- MnFe4Pt3Ni4 in Pmmm, No. 47: r2SCAN+rVV10 near-Fermi-level density of states (DOS, window half-width ≈ 0.4 eV) 0.590 states/eV per atom, DOS spin polarization near EF -54.29 %, largest local spin magnetic moment μ_spin 3.904 Bohr magnetons
- Ca4Ir in I41/amd, No. 141, Ru_Ir center, 1 in 6: PBEsol near-Fermi-level density of states (DOS, window half-width ≈ 0.4 eV) 0.599 states/eV per atom
- HfMn2Pt9 in P4/mmm, No. 123: HISS near-Fermi-level density of states (DOS, window half-width ≈ 0.4 eV) 0.359 states/eV per atom, DOS spin polarization near EF 1.25 %, largest local spin magnetic moment μ_spin 4.441 Bohr magnetons
- Co2PdNi in P-6m2, No. 187, neutral Ni_Pd center, 36-atom cell: r2SCAN near-Fermi-level density of states (DOS, window half-width ≈ 0.4 eV) 1.001 states/eV per atom, DOS spin polarization near EF -71.15 %, total spin moment per cell 45.28 Bohr magnetons, largest local spin magnetic moment μ_spin 2.071 Bohr magnetons
- Y4PtAl3 in Pmm2, No. 25, Ga_Pt center, 1 in 4: PBEsol near-Fermi-level density of states (DOS, window half-width ≈ 0.4 eV) 0.867 states/eV per atom
- HfTaSn2S8 in C2/m, No. 12, Al_Sn center, 1 in 4: HSE06+D3(BJ) near-Fermi-level density of states (DOS, window half-width ≈ 0.4 eV) 0.197 states/eV per atom
- MnCr2WO8 in Cmmm, neutral O vacancy (next to 1 Cr, 1 Mn and 1 W), 24-atom cell: HSE06 (remark: not the ground state) near-Fermi-level density of states (DOS, window half-width ≈ 0.4 eV) 0.000 states/eV per atom, total spin moment per cell 18 Bohr magnetons, largest local spin magnetic moment μ_spin 3.435 Bohr magnetons
- BaAu2GaGe in I-4m2, No. 119: HSE06 near-Fermi-level density of states (DOS, window half-width ≈ 0.4 eV) 0.398 states/eV per atom, G_VRH 26.34 GPa, Young's modulus (Voigt–Reuss–Hill average) 69.49 GPa, single-crystal elastic constant C11 117.0 GPa, single-crystal elastic constant C12 29.79 GPa, single-crystal elastic constant C13 50.25 GPa
- A15 W, Ga_W center (14-fold site), 1 in 32: r2SCAN near-Fermi-level density of states (DOS, window half-width ≈ 0.4 eV) 0.415 states/eV per atom
- SrMg3Cu8 in P3m1, Zn substituting for Cu (next to 6 Cu, 3 Mg and 3 Sr), 1 in 24: mBEEF near-Fermi-level density of states (DOS, window half-width ≈ 0.4 eV) 0.360 states/eV per atom
- BaPd4SnP2 in P4/mmm, No. 123: HSE06 near-Fermi-level density of states (DOS, window half-width ≈ 0.4 eV) 0.445 states/eV per atom
- θ-Al2Cu in I4/mcm, Zr substituting for Al, 25% Zr: LDA near-Fermi-level density of states (DOS, window half-width ≈ 0.4 eV) 0.505 states/eV per atom
- Ca2PtAl3 in R-3m, No. 166: PBEsol near-Fermi-level density of states (DOS, window half-width ≈ 0.4 eV) 0.466 states/eV per atom, G_VRH 53.14 GPa, Young's modulus (Voigt–Reuss–Hill average) 131.0 GPa, single-crystal elastic constant C11 148.4 GPa, single-crystal elastic constant C12 44.37 GPa, single-crystal elastic constant C13 45.95 GPa
- orthorhombic MnAl6, Li_Al center (site 1 of 3), 1 in 24: HSE06 near-Fermi-level density of states (DOS, window half-width ≈ 0.4 eV) 0.227 states/eV per atom
- Ge3Si3C4 in Imm2, In substituting for Ge (site 1 of 3), 1 in 15: r2SCAN+rVV10+SOC near-Fermi-level density of states (DOS, window half-width ≈ 0.4 eV) 0.111 states/eV per atom
- BaAg2ZnF8 in P-1, No. 2, neutral F_i center, 36-atom cell: HSE06 near-Fermi-level density of states (DOS, window half-width ≈ 0.4 eV) 0.350 states/eV per atom
- Mn2AuS4 in Fd-3m, No. 227, Ag_Au center, 1 in 4: PBEsol near-Fermi-level density of states (DOS, window half-width ≈ 0.4 eV) 0.537 states/eV per atom, DOS spin polarization near EF -64.48 %, total spin moment per cell 19.88 Bohr magnetons, largest local spin magnetic moment μ_spin 2.384 Bohr magnetons
- TaTi2O6 in P42/mnm, No. 136: HSE06 near-Fermi-level density of states (DOS, window half-width ≈ 0.4 eV) 0.026 states/eV per atom, DOS spin polarization near EF 99.14 %, largest local spin magnetic moment μ_spin 0.379 Bohr magnetons
- Y2PdGa7 in P4mm, No. 99, neutral V_Y center (next to 16 Ga), 30-atom cell: HSE06 near-Fermi-level density of states (DOS, window half-width ≈ 0.4 eV) 0.267 states/eV per atom
- Y3SnTe2 in Immm, No. 71: HSEsol near-Fermi-level density of states (DOS, window half-width ≈ 0.4 eV) 0.274 states/eV per atom
- Ti3In in Fm-3m, No. 225, neutral N_i center, 32-atom cell: LDA near-Fermi-level density of states (DOS, window half-width ≈ 0.4 eV) 1.523 states/eV per atom, DOS spin polarization near EF -6.02 %, largest local spin magnetic moment μ_spin 0.938 Bohr magnetons
- Ti3SnO in Cmcm, No. 63: LDA near-Fermi-level density of states (DOS, window half-width ≈ 0.4 eV) 0.816 states/eV per atom
- Hf2NbTe6, neutral Te vacancy (next to 3 Hf) in a sheet, 27-atom cell: PBEsol near-Fermi-level density of states (DOS, window half-width ≈ 0.4 eV) 0.466 states/eV per atom
- La3Rh18Ga2Si10 in C2, No. 5, far pair: rev-vdW-DF2 near-Fermi-level density of states (DOS, window half-width ≈ 0.4 eV) 0.390 states/eV per atom
- Sr3Pd2Al9 in Immm, Sn substituting for Al (4-fold site), 11.1% Sn: PBEsol near-Fermi-level density of states (DOS, window half-width ≈ 0.4 eV) 0.411 states/eV per atom
- Ti6GeSi2 in P31m, No. 157, neutral V_Ti center (4-fold site), 54-atom cell: N12 near-Fermi-level density of states (DOS, window half-width ≈ 0.4 eV) 0.864 states/eV per atom
- Cu3P in P63cm, Sn substituting for P, 1 in 6: HISS near-Fermi-level density of states (DOS, window half-width ≈ 0.4 eV) 0.115 states/eV per atom
- Pd5Al3 in Pbam, No. 55, Au_Pd center (next to 5 Al and 7 Pd), 1 in 20: vdW-DF-cx near-Fermi-level density of states (DOS, window half-width ≈ 0.4 eV) 0.344 states/eV per atom
- NbAuAl2 in P4/mmm, No. 123: M11-L near-Fermi-level density of states (DOS, window half-width ≈ 0.4 eV) 0.287 states/eV per atom
- CaFe4Al8 in C2/m, No. 12, neutral N_i center, 26-atom cell: HSE06 near-Fermi-level density of states (DOS, window half-width ≈ 0.4 eV) 0.275 states/eV per atom, DOS spin polarization near EF -12.74 %, total spin moment per cell 18.41 Bohr magnetons, largest local spin magnetic moment μ_spin 2.583 Bohr magnetons
- PtSSe in P-3m1, neutral Se-on-S antisite, 24-atom cell: rev-vdW-DF2 near-Fermi-level density of states (DOS, window half-width ≈ 0.4 eV) 0.246 states/eV per atom
- MgAgSn in I4/mmm, No. 139, neutral B_i center, 30-atom cell: r2SCAN+SOC near-Fermi-level density of states (DOS, window half-width ≈ 0.4 eV) 0.343 states/eV per atom